[transition-state theory on optB88-vdW//r2SCAN+rVV10] a-Al2O3 slab with 7.2 surface OH per nm², reaction [C4H10O3P]* + Mo(CO)6 → [C4H10O3P]Mo(CO)5* + CO at a full inhibitor layer of butylphosphonic acid (bound by BuPO3H2 + OH* → PC4H10O3* + H2O; 5.4 per nm²), 10 Pa gas pressure, 1.11 nm² cell (remark: not checked against measurements; a higher saddle may lie on the way; from a constrained structure, not a true saddle; one patch of a glass that a learned potential made; the constraint may raise the top; the reference layer relaxed to a lower form; the slab has a lower form; with estimated vibrations): Arrhenius activation energy of the reaction from the adsorbed state (250 °C) = 2.33 eV, log10 of the rate constant of the reaction from the adsorbed state in s⁻¹ (250 °C) = -10.2, log10 of the reaction probability per collision (250 °C) = -21.5
[r2SCAN on r2SCAN+rVV10 geometries] bare monoclinic HfO2(-111), F atom (bonded to C, and to Hf of the surface) of intact adsorbed hexafluoroacetylacetone (enol), coverage 0.76 per nm² (remark: at best metastable, as a reacted form is lower): Bader charge of F (ground state) = -0.68 e, Bader charge of F (with the core hole, counting its charge) = 0.04 e, adsorbate's gain of Bader electrons with the core hole (which overstates the charge transfer) = 0.12
[GGA-PBEsol] polar orthorhombic (Pca21) HfO2 with Si on 6.25% of the cation sites, (001) film at -2% biaxial strain, one quasi-random Hf30Si2O64 cell, uniform polarization reversal with the polar and spacer layers swapping roles (remark: the same calculation in r2SCAN+rVV10 missed its lab check; real films switch at far lower fields): intrinsic coercive field from the path's steepest slope (forward) = 11.8 MV/cm, intrinsic coercive field from the path's steepest slope (backward) = 12.1 MV/cm
[r2SCAN+rVV10] Ge-doped monoclinic Hf0.5Zr0.5O2 (P21/c) with 6.25% of cation sites doped and uncompensated O vacancies on 3.12% of O sites, no applied stress, one SQS realization with cell contents Hf15Zr15Ge2O62: mean Born effective charge of Ge = 2.90 e, mean Born effective charge of Hf = 5.19 e, mean Born effective charge of Zr = 5.26 e, mean Born effective charge of O = -2.62 e
[ωB97M-V/SMD//B3LYP-D4] wet-etch step in which aqueous OH⁻ breaks the Ge-S bond of the GeS2 cluster model GeH2(OH)-SGeH3, extra explicit waters: 3, etchant: 1 M, mechanism: associative (remark: this method missed its lab check): Gibbs energy barrier at 25 °C (largest rise from the reactants or any minimum reached first) = 40.3 kJ/mol, log10 of the Eyring rate per bond in s⁻¹ (25 °C, 1 mol/L of etchant) = 5.7, log10 of the second-order Eyring rate constant per bond in L mol⁻¹ s⁻¹ (25 °C, dilute limit) = 5.7
[rev-vdW-DF2//r2SCAN+rVV10] amorphous Si3N4 with 4.3 NH2 and 4.3 NH per nm², reaction N-H* + PCl3 → N-PCl2* + HCl, 1.16 nm² cell (remark: not checked against measurements; its edge-sharing tetrahedra may be unusually reactive; one patch of a glass that a learned potential made; the adsorbed by-product has given its proton to another atom; the slab has a lower form): reaction energy (from the separated reactants to the adsorbed products) = -1.90 eV, desorption energy of the gaseous product = 1.25 eV
[rev-vdW-DF2] 5-layer stack of MoS2 in AbA BcB CaC AcA CaC stacking, site letters run upward through the stack, cations lowercase and anions uppercase (remark: not checked against measurements): mean electrostatic potential at layer 2's atoms minus layer 1's (from the bottom) = -52.9 mV, mean electrostatic potential at layer 3's atoms minus layer 2's (from the bottom) = -63.2 mV, mean electrostatic potential at layer 4's atoms minus layer 3's (from the bottom) = -1.7 mV, mean electrostatic potential at layer 5's atoms minus layer 4's (from the bottom) = -8.8 mV
[r²SCAN] O-deficient, Ga-doped monoclinic ZrO2 (P21/c), 6.25% of cation sites holding Ga and 1.56% of O sites empty for charge neutrality, in-plane lattice fixed to the polar phase's (111) plane at +2% biaxial strain, most stable orientation of this phase, one Zr30Ga2O63 special quasirandom structure (remark: not checked against measurements): calculated band gap (counting any defect levels) = 4.15 eV
[r2SCAN+rVV10//rev-vdW-DF2] reaction Rh(hfac)(CO)2(g) + 7/2 O3(g) → Rh(s) + 5/2 CF2O(g) + 1/2 CO2(g) + 4 CO(g) + 7/2 O2(g) + HF(g), hfac: hexafluoroacetylacetonate (remark: this method missed its lab check, putting depositions too far uphill): electronic reaction energy = -9.48 eV, reaction free energy with each gas at 1 bar (200 °C) = -15.01 eV, reaction free energy with each gas at 1 bar (300 °C) = -16.09 eV, reaction free energy with each gas at 1 bar (400 °C) = -17.16 eV
[r2SCAN on r2SCAN+rVV10 geometries] pristine Ru(0001), C atom (bonded to H, 2 C and Ru; one of 5 alike) of intact adsorbed Ru(EtCp)2, 0.99 nm⁻² coverage (remark: at best metastable, as a reacted form is lower; the hole is probably overscreened in this small cell; a charge-transfer final state, so the main line may lie higher): Bader charge of C (with the core hole, counting its charge) = -1.23 e, adsorbate's gain of Bader electrons with the core hole (which overstates the charge transfer) = 0.70
[LAK on r2SCAN geometries] amorphous InGaZnO4, Ga atom (bonded to 4 O; 2.59 Å from the defect) at interstitial H (charge -1; as a hydroxyl; nearest metals Zn at 2.3 Å, Ga at 2.3 Å, Ga at 2.5 Å, Ga at 2.6 Å and Zn at 2.9 Å) (remark: such values missed their lab check; a learned potential made the glass; it may ionize in a larger cell; metals trap two of the electrons, and in HSE06 such forms are almost never as stable as charge +1): quadrupole coupling C_Q of ⁷¹Ga = 10.4 MHz
[PBE0-D3(BJ)] gas-phase reaction Ru(dmpd)2 → Ru(dmpd) + dmpd, dmpd: 2,4-dimethylpentadienyl: shortest Ru-C distance to the leaving ligand in the reactant = 2.162 Å, longest Ru-C distance to the leaving ligand in the reactant = 2.205 Å, total Wiberg-Mayer bond order to the leaving ligand = 1.92, Bader charge on the leaving ligand in the reactant = -0.37 e, electronic dissociation energy to unrelaxed fragments = 606 kJ/mol
[r²SCAN] zinc-blende Si0.5Ge0.5 (F-43m), B-for-Ge substitution, an ordered alloy, charge -1, Td symmetry, local vibrational mode: the highest of 2, 3-fold degenerate: harmonic wavenumber = 591 cm-1, harmonic wavenumber (64-site cell, one k-point) = 602 cm-1, harmonic wavenumber (¹⁰B in place of ¹¹B at the defect's B) = 614 cm-1
[HSE] alpha-GaN, Si-for-N substitution, net spin moment: 1 μB for charge +2, 2 μB for charge +1, metastable defect configuration for charge +2 (remark: one charge is never the lowest (negative U); the same atoms are lower as another defect; such values missed their lab check): emission width at 0 K (electron capture at charge +2) = 0.32 eV
[r2SCAN+rVV10] H-covered diamond(001)-2×1, reaction CH3(g) + H* → CH4(g) (abstraction by a radical) at a surface C atom, A = 1.01 nm² per surface cell: Bader charge of the reacting H atom at the transition state = 0.15 e
[PBE0-D3(BJ)//ωB97X-D3(BJ)] gas-phase dissociative ionization e⁻ + InH(NMe3) → In(NMe3) + H⁺ + 2 e⁻ (remark: not checked against measurements): thermochemical threshold energy at 0 K = 16.12 eV